DFT results

Mo (Im-3m), Bi_Mo at the 71° mixed 1/2⟨111⟩ dislocation, 1/2⟨111⟩(110) slip system, dislocation line along ⟨111⟩, one defect every 8.1 Å along the dislocation by r2SCAN on PBEsol geometries (remark: this method missed its lab check in other metals) → dislocation binding energy Eb (Eb > 0 means attraction) 1.53 eV
C (Fd-3m), W replacing C at the 90° Lomer dislocation, Burgers vector 1/2⟨110⟩, line along ⟨110⟩, glide plane (001), core structure: 5/7 ring, one defect per 10.1 Å of line by dielectric-dependent r2SCAN hybrid on r2SCAN geometries (remark: the same calculation in r2SCAN missed its lab check in Si; the crystal between the cell's cores is strongly sheared) → segregation energy to the dislocation for charge state 0, sign chosen so that positive means attraction 8.06 eV